Simulation summary

According to PBE, Al₂BiLaO₆ (space group R32) has a unit-cell parameter a of 5.413 Å, a unit-cell edge length c of 13.14 Å, a ρ of 7.438 g cm⁻³, a mean nearest-neighbour distance of 2.028 Å, a minimum distance from O to its nearest neighbors of 1.922 Å and a longest O–X distance (X = first-shell neighbor) of 1.933 Å.
At the SevenNet-l3i5 (machine-learned potential) level, Au3Bi2PS6 (space group P-3m1) shows a V/N of 20.5 Å³ per atom.
At the MACE-MPA-0 (machine-learned potential) level, GaAlCu₂O₄ (space group P3̄m1) ((0001) plane strained biaxially by -1%) shows a V/N of 10.7 Å³ per atom.
According to PBE, NbSiC₂ (space group P3m1) (under biaxial strain of -2.4% in the (0001) plane, other dimensions fixed) has a DOS near EF (about ±0.2 eV) of 0.272 states/eV per atom, an energy relative to the unstrained structure of 20.86 meV atom⁻¹ and an average in-plane stress (σxx + σyy)/2 (tensile > 0) of -11.57 GPa.
At the PET-MAD-S 1.6 (machine-learned potential) level, PdAgLi₂ (space group Fm3̄m) shows a V/N of 14.0 Å³ per atom.
At the GFN1-xTB (tight binding) level, ordered Ge₀.₂Si₀.₈C (space group P3m1) shows a calculated direct band gap of 3.235 eV.
According to r2SCAN, VMnAl2B2 (space group Amm2) has a DOS near EF (about ±0.2 eV) of 0.277 states/eV per atom, a DOS spin polarization near EF of -20.16 % and a maximum site-projected spin moment of 1.886 Bohr magnetons.
According to PET-OMAD-S (machine-learned potential), Ga2AlBAs4 (space group P3m1) (-3% uniaxial strain along [1-100]) has an energy relative to the unstrained structure of 6.176 meV atom⁻¹ and a uniaxial stress (tension positive) of -3.227 GPa.